Calculated properties

compound, symmetry, method, remark, highest phonon wavenumber at q = 0 (without LO–TO splitting) [1/cm]
CoGe2Sm, "Cmcm, orthorhombic", r2SCAN, without LO-TO splitting, 310